Simulation summary

* Zr3C2Bi [P63/mmc]: r²SCAN density 8.33 g/cm^3, energy relative to the most stable decomposition products -11 meV per atom, energy of cohesion 6.62 eV atom⁻¹, DOS(EF) 0.32 per eV per atom
* Ga2S3 [R-3c], (10-14) surface: r²SCAN ionisation energy 6.47 eV